Calculated properties

ZrCl4 adsorbate on the clean (110) surface of niobium, coverage 0.81 × 10¹⁴ cm⁻², molecular state; r²SCAN+rVV10 (remark: partly dissociated, with a bond stretched by over 18%); net Bader charge on the adsorbate -1.75 e; work function change on adsorption -0.56 eV
gaseous SeF2, name: selenium difluoride; binary-encounter-Bethe (BEB) theory on G0W0 levels//ωB97X-D3(BJ) (remark: not checked against measurements); electron energy at the peak of the ionization cross section 92 eV
reaction Cu(P(CH3)3)(Cp)* → Cu(P(CH3)3)* + (Cp)* on Al/Cu-terminated θ-CuAl2(101); harmonic transition-state theory on RPBE//rev-vdW-DF2 (remark: the saddle has no imaginary mode on a rigid slab); log10 of the backward rate constant in s⁻¹ (300 °C, per site at unit coverages) 4.1; log10 of the reaction probability per collision from the gas (300 °C) -4.0
aqueous-phase reaction Si(CH2CH2CF3)(OH)2-OSiH3 + HF + H3O⁺ breaking the Si-O bond (cluster model of a low-k film or silane monolayer), 3 extra explicit H2O, [preassociated etchant] = 1 M, associative mechanism; ωB97M-V/SMD//B3LYP-D4 (remark: this method missed its lab check); Gibbs energy of the fourth transition state relative to the separated reactants (Si-O breaks, 25 °C) 43.8 kJ/mol; Gibbs energy of the product complex relative to the separated reactants (25 °C) 17.4 kJ/mol
dissociation of adsorbed RuOF4 into adsorbed RuF4 and O on F-precovered Ru(0001) (11.8 F atoms per nm²), 1.02 nm² cell; harmonic transition-state theory on optB88-vdW//rev-vdW-DF2 (remark: the same calculation in rev-vdW-DF2 missed its lab check on clean surfaces' barriers; may be too fast, as any rise to the separated fragments isn't counted); log10 of the forward rate constant in s⁻¹ (200 °C) -3.7; log10 of the forward rate constant in s⁻¹ (300 °C) -1.3; log10 of the forward rate constant in s⁻¹ (400 °C) 0.3; log10 of the reaction probability per collision from the gas (300 °C, if the layer doesn't block it) -14.4
a Ga vacancy with added 2 H near the interface of SiO2 on the polar faces of GaN, 3.3 Å into the GaN from interface 1, the Ga face, (0001), of GaN against SiO2; DFT-HSE06 (remark: one site in one model; the defect moves or rebonds away from this site; a broken-symmetry spin state; not checked against measurements); binding energy (positive if bound) relative to 2 free H atoms (Fermi level at the VBM of GaN) 7.51 eV
non-crystalline In-Zn oxide of metal composition In:Zn = 1:5, Zn atom (bonded to 4 O; 3.38 Å from the defect) at interstitial H (charge +1; as a hydroxyl; nearest metals Zn at 2.3 Å, Zn at 2.4 Å, Zn at 2.5 Å, Zn at 2.5 Å and Zn at 2.8 Å); DFT-r2SCAN (remark: such values missed their lab check; a learned potential made the glass); quadrupole coupling C_Q of ⁶⁷Zn 13.9 MHz; field-gradient asymmetry η 0.86
the reaction Ti(CH3)2Cp2* → Ti(CH3)Cp2* + CH3* on Si-terminated C54-TiSi2(111) precovered with 17.6 Ti per nm², 1.82 nm² cell; harmonic transition-state theory on rev-vdW-DF2 (remark: this method missed its lab check on clean surfaces' barriers; the program warned about an electronic state; a lower path, on which other bonds change too, may exist; only an estimate, as no saddle converged; may be too fast, as any rise to the separated fragments isn't counted); log10 of the reaction probability per collision from the gas (300 °C) 0.0
luzonite Ga3AlAs4 (P-43m), Y on Al's site, an ordered alloy, with the pure elements as reservoirs; rev-vdW-DF2 with HSE06 band edges (remark: not checked against measurements); formation energy with Fermi level in mid gap 0.31 eV; most stable charge with Fermi level in mid gap 0.00 e
rutile germanium oxide (P42/mnm, #136), Fe replacing Ge, charge +1, spin 3/2, about D2h symmetry, nucleus: O with 3 Ge at 1.87 to 1.94 Å, 4.3 Å from the atom with the most spin, mean of 2 alike; DD-PBE0 on HSE06 geometries; isotropic ¹⁷O hyperfine coupling a -0.11 MHz; axial ¹⁷O hyperfine coupling b (A∥ = a + 2b) 0.78 MHz; quadrupole coupling eQVzz/h of ¹⁷O 8.41 MHz; net spin on the atom (in its Voronoi cell) -0.014 electrons
O/Mo(110) (2×1), 0.5 ML in threefold hollow sites, band of the bend of SH bonded to three Mo (the higher in wavenumber of 2 such; one mode per cell) at the reacting site after the step H2S → SH* + H* (H2S dissociates at a bond to H), computational cell 1.1 nm² in area; DFT-PBEsol (remark: such values missed their lab check in r2SCAN+rVV10; the product may have lower forms); harmonic wavenumber 531 cm-1
o-hafnium dioxide (Pca21, #29), complex of Ti replacing Hf and F replacing O, charge -1, spin 1, on the O site with 3 Hf at a mean 2.10 Å, about C1 symmetry, nucleus: O with 3 Hf at 2.09 to 2.18 Å and 1 Ti at 2.23 Å, 2.23 Å from the atom with the most spin; PBEsol on HSE06 geometries (remark: the electron may be partly the host's own); isotropic ¹⁷O hyperfine coupling a 1.56 MHz; axial ¹⁷O hyperfine coupling b (A∥ = a + 2b) 1.21 MHz; quadrupole coupling eQVzz/h of ¹⁷O -1.14 MHz; net spin on the atom (in its Voronoi cell) 0.041 electrons
reaction Hf(CH3)(Cp)* → Hf(Cp)* + CH3* on Hf/N-terminated HfN(100); rev-vdW-DF2 (remark: this method puts whole depositions too far uphill); reaction energy (each species adsorbed separately) 0.84 eV
non-crystalline In-Zn oxide of metal composition In:Zn = 1:2, O atom (bonded to 2 In and 2 Zn at 1.96 to 2.20 Å), melt-quench model no. 3, without defects; HSE06 on r²SCAN geometries (remark: such values missed their lab check; a learned potential made the glass); quadrupole coupling C_Q of ¹⁷O 2.66 MHz
free-standing Hf0.5Zr0.5O2 slab (parent phase: polar orthorhombic Pca21, orientation: (111), cation layers: 6), polar axis c, Hf and Zr in alternate planes, with 1 × (OH⁻ added on the positive face and H⁺ added on the negative face), doped with 1 Ti for Hf per 45 Å² cell, dopants in the middle layers; PBEsol on r²SCAN+rVV10 geometries (remark: not checked against measurements); solution energy (taking up rutile TiO2 and giving off monoclinic HfO2) 0.347 eV per Ti
Mo at the Σ5 (210)[001] symmetric tilt grain boundary in bcc W, W-site substitution, solute areal density 1.11 nm⁻²; LAK + Landauer transport (remark: the same calculation in r2SCAN missed its lab check on pure metals' clean boundaries; may not be converged); specific resistance added to the clean boundary's 0.030 fΩ m²; specific resistance 1.62 fΩ m²; mean electron reflection probability 54.7 %; Landauer conductance per area 0.3379 ×10¹⁵ S/m²